## TaN (P-6m2), interstitial C, another low site, C takes a site of N and pushes that atom out, C next to 1 N, host N displaced off the lattice sites, 0.61 Å from the nearest ideal N site
r2SCAN results
remark: not checked against measurements
relative energy (above r2SCAN's most stable site, which has C next to 1 N, host N displaced off the lattice sites; without zero-point energy): 0.06 eV

## titanium disilicide (Cmcm), H interstitial, a further low-energy site, H surrounded by 2 Si and 3 Ti, offset 1.77 Å from the closest undisplaced Si position
r²SCAN+rVV10 on rescaled r²SCAN geometries results
remark: not checked against measurements
relative energy E<sub>rel</sub> with respect to the site most favoured by r2SCAN (H with 2 Si and 2 Ti neighbours, no zero-point correction): 0.10 eV